First-principles data

Calculations on BaPt(PO4)2 (C2/m) with r2SCAN+rVV10 yield a volume of 13 Å³/atom.
With r2SCANh, we obtain for indium germanate (In2Ge2O7) (Fd-3m) a net moment of 0.0 μB/atom.
With DFT (r2SCAN), we obtain for the (001) surface plane of TiGeSe (P4/nmm) a surface energy of 0.3 J/m2.
Calculations on BaLa2O2 (P-3m1) with DFT (r2SCAN) yield a volume of 24 Å³/atom.